First-principles data

- ZnIn<sub>2</sub>GeO<sub>6</sub> [R3, no. 146]: PBEsol θ<sub>D</sub>^el 437.7 K
- TlNbO<sub>4</sub> [P2/c, no. 13]: vdW-DF2 θ<sub>D</sub>^el 328.3 K
- HfTi<sub>2</sub>ZrO<sub>8</sub> [Imm2, no. 44]: PBEsol θ<sub>D</sub>^el 606.9 K
- Y<sub>4</sub>PAsBiSb [P2/m, no. 10]: PBEsol θ<sub>D</sub>^el 291.4 K
- Sr<sub>2</sub>CuAl [R3m, no. 160]: PBEsol θ<sub>D</sub>^el 151.2 K
- Ta<sub>3</sub>C<sub>2</sub> [P4/mbm, no. 127]: PBEsol θ<sub>D</sub>^el 457.6 K
- ZrNbC2 [R3m]: PBEsol θ<sub>D</sub>^el 565.3 K
- In<sub>2</sub>Al<sub>5</sub>N<sub>4</sub>As<sub>3</sub> [Cm, no. 8]: MACE-MPA-0 (machine-learned potential) (remark: doubtful: it relaxed to a cell whose proportions differ from the given one's by over 8%) θ<sub>D</sub>^el 374.4 K
- In<sub>4</sub>NAs<sub>2</sub>P [R3m, no. 160]: PBEsol θ<sub>D</sub>^el 246.0 K
- YTi2TaO8 [I-4m2]: PBEsol θ<sub>D</sub>^el 486.0 K
- SrCaPt<sub>2</sub>Cd [Imm2, no. 44]: HSE06 θ<sub>D</sub>^el 211.1 K
- Ba<sub>4</sub>Hf<sub>3</sub>SnO<sub>12</sub> [P4/mmm, no. 123]: PBEsol θ<sub>D</sub>^el 486.1 K
- LaAg3Si [I4mm]: PBEsol θ<sub>D</sub>^el 199.6 K
- TiCuAl<sub>2</sub> [P4/mmm, no. 123]: PBEsol θ<sub>D</sub>^el 556.5 K
- CaMgSi [Pnma, no. 62]: r²SCAN θ<sub>D</sub>^el 512.1 K
- Hf<sub>2</sub>VIrO<sub>8</sub> [Cmm2, no. 35]: r²SCAN θ<sub>D</sub>^el 493.1 K
- Al2Co [P4/mmm]: PET-OMat-S (machine-learned potential) θ<sub>D</sub>^el 577.1 K
- CsRhS<sub>2</sub> [Immm, no. 71]: PET-OMat-S (machine-learned potential) θ<sub>D</sub>^el 144.3 K
- Sc<sub>2</sub>TaPt<sub>3</sub> [Immm, no. 71]: PBEsol θ<sub>D</sub>^el 259.3 K
- AuInSn [P6<sub>3</sub>mc, no. 186]: PET-OMAD-S (machine-learned potential) θ<sub>D</sub>^el 132.2 K
- Ga<sub>2</sub>CS [I-42d, no. 122]: PBEsol θ<sub>D</sub>^el 488.4 K
- Ga<sub>2</sub>SiO<sub>5</sub> [Pnnm, no. 58]: SevenNet-0 (machine-learned potential) θ<sub>D</sub>^el 540.7 K
- InGa<sub>5</sub>P<sub>3</sub>As<sub>3</sub> [P3m1, no. 156]: PBEsol θ<sub>D</sub>^el 349.0 K
- CaNi<sub>4</sub>S<sub>4</sub>O<sub>4</sub> [C2/m, no. 12]: PET-OMat-S (machine-learned potential) (remark: doubtful: it relaxed to a cell whose proportions differ from the given one's by over 8%) θ<sub>D</sub>^el 380.0 K
- MgSc<sub>2</sub>Ti [P4/mmm, no. 123]: PBEsol θ<sub>D</sub>^el 395.0 K
- GaAlB<sub>2</sub>N<sub>4</sub> [Pm, no. 6]: SevenNet-0 (machine-learned potential) θ<sub>D</sub>^el 922.8 K
- Sc3AlO6 [P-3m1]: PBEsol θ<sub>D</sub>^el 531.7 K
- NaSrP [P-62m]: PBEsol θ<sub>D</sub>^el 350.5 K
- KTaN2 [I-42d]: PBEsol θ<sub>D</sub>^el 283.2 K
- ScInN2 [R-3m]: PBEsol θ<sub>D</sub>^el 594.7 K
- CaGeTe<sub>2</sub> [P4/mmm, no. 123]: PBEsol θ<sub>D</sub>^el 248.7 K
- LuInOSe2 [P4/nmm]: PBEsol θ<sub>D</sub>^el 251.1 K